Computed values

r2SCAN+rVV10 run on ReTe4W (P21/m), under 6 GPa pressure finished: mean atomic volume = 23.3 Å³/atom